Calculated properties

| Crystal | Symmetry | System | Functional | Remark | E_vac − EF [eV] |
|---|---|---|---|---|---|
| TiTaWAl | P4mm | (110) surface, 11.5 Å film | r2SCAN+SOC | - | 4.8 |
| MgCaSbI | - | Bi-on-Ca substitution (Bi_{Ca}) in a sheet, substitution level 1/8 | PBEsol+D3(BJ) | doubtful | 4.2 |
| MnW3V4 | P4/mmm, No. 123 | (110) surface, 10.6 Å thick film | PBEsol | - | 4.8 |
| Ag3Sn | I4/mmm | (100) surface, 4.2 Å film | LDA | doubtful: the k-mesh, or the interpolation on it, may be too coarse | 4.6 |
| InAgLaMg | F-43m, No. 216 | (110) surface, 5.1 Å thick film | r2SCAN | - | 3.3 |
| AlTaB | Cmcm, No. 63 | (001) surface, 6.2 Å thick film | r2SCAN+SOC | - | 4.2 |
| palladium tetrafluoride (PdF4) | Cmce, No. 64 | two-dimensional (2D) nanosheet, thickness 1 layer | rVV10 | - | 9.4 |
| AuAgIn | I4mm | (110) surface, 15.2 Å film | optB86b-vdW | doubtful | 4.6 |